At the transition-state theory on HSE06-D3(BJ)//r2SCAN+rVV10 with a ωB97M-V cluster correction level, the etch step (*O)3Si(CH3) + HF(g) → (*O)3SiF + CH4(g) (HF replacing CH3) on a-SiO2 (4.1 Si-CH3/nm²) (initial d(Si-O) = 1.61, 1.64, 1.66 Å and d(Si-C) = 1.84 Å at the reacting Si, 1.84 Å bond broken, cell area 1.45 nm²) (remark: r2SCAN+rVV10 missed its lab check on barriers; may include the release of crowding strain; one patch of a glass that a learned potential made; one site of one small amorphous model) shows a log10 of the forward rate per vacant site (s⁻¹) from the gas at a reactant partial pressure of 1 Torr and 25 °C of -26.4, a log10 of the forward rate per vacant site (s⁻¹) from the gas at a reactant partial pressure of 1 Torr and 250 °C of -14.0, a log10 of the forward rate per vacant site (s⁻¹) from the gas at a reactant partial pressure of 1 Torr and 600 °C of -7.4, a log10(k/s⁻¹) for barrier crossing from the adsorbed state at 25 °C of -23.0, a log10(k/s⁻¹) for barrier crossing from the adsorbed state at 250 °C of -8.2 and a log10(k/s⁻¹) for barrier crossing from the adsorbed state at 600 °C of -0.4.
At the transition-state theory on r2SCAN+rVV10 level, the reaction GeH4(g) + Cl* → H* + GeH3Cl(g) (exchange with a surface group; the two bonds swap partners) at a surface Si atom on Si(001)-(2×1):Cl (2.36 nm² surface cell) (remark: not checked against measurements) shows a log10 of the rate in s⁻¹ per unoccupied site for gas-phase reactant at 1 Torr crossing the barrier at 400 °C of -8.8, a log10 of the rate in s⁻¹ per unoccupied site for gas-phase reactant at 1 Torr crossing the barrier at 600 °C of -6.0, a log10 of the rate in s⁻¹ per unoccupied site for gas-phase reactant at 1 Torr crossing the barrier at 800 °C of -4.2 and a log10 of the rate in s⁻¹ per unoccupied site for gas-phase reactant at 1 Torr crossing the barrier at 1000 °C of -3.0.